Simulation summary

RbPbF3 (rubidium lead fluoride) in R3c, rhombohedral by DFT (r2SCAN) -> mass per unit volume 5.66 g/cm^3, decomposition energy ΔEd (compound minus competing phases) 15 meV/atom, cohesive energy Ec 3.93 eV atom⁻¹